Computed values

When a 2D form of antimony(III) sulfide (in-plane εxx = εyy = -1%) is calculated with PBEsol+D3, the energy difference ΔE with respect to the unstrained lattice is 1.669 meV per atom and the avg. in-plane σ2D (tension > 0) is -1.067 N/m. We ran PBEsol on CaFeF4 in I4/mcm (under biaxial strain of -2.4% in the (001) plane) and found that its mean atomic volume is 12.2 Å³/atom. When CoNi in R-3m is calculated with PBEsol, the density of electronic states g(E) within roughly 0.4 eV on either side of the Fermi level is 1.192 states/eV per atom, the near-EF spin polarization is -66.05 % and the largest local spin magnetic moment μ_spin is 1.610 μ_B. In experiments on CoNi (Fm-3m), the ordered moment is 1.8 μB (for Co, neutron diffraction). We ran PBE on yttrium orthoaluminate in R32 and found that its calculated E_gap is 4.27 eV. We ran PET-OMat-S (machine-learned potential) on Ge2Si3 in Imm2 (+0.5% strain applied along the [001] axis) and found that its mean atomic volume is 21.7 Å³/atom. We ran SCAN on GaYN2 in Pmc21 and found that its me* is 0.25 m0. When LiZnVF6 in P4_2nm is calculated with PBE+U, the heat of formation is -3.03 eV atom⁻¹. We ran PBE on gamma-pentaniobium trisilicide (P = 2 GPa) and found that its density of electronic states g(E) within roughly 0.4 eV on either side of the Fermi level is 0.698 states/eV per atom. We ran r2SCAN on PtPd3Si4 in Pm (under biaxial strain of +2.4% in the (010) plane) and found that its mean atomic volume is 15.1 Å³/atom. When In4P2AsSb in Pmm2 is calculated with GFN1-xTB (tight binding), the mean atomic volume is 28.7 Å³/atom. When Pu2C3-type yttrium sesquicarbide (uniaxial ε_[111] = -1.5%, ε⊥ = 0) is calculated with PET-OMat-S (machine-learned potential), the energy difference ΔE with respect to the unstrained lattice is 1.157 meV per atom and the uniaxial stress σ (positive in tension) is -2.887 GPa. We ran PBEsol on HfZrNb2O8 in Pmm2 (under biaxial strain of +0.75% in the (001) plane) (remark: doubtful: the average over energy may be far from the value at the Fermi level itself, and can even change the other way) and found that its density of electronic states g(E) within roughly 0.4 eV on either side of the Fermi level is 0.508 states/eV per atom.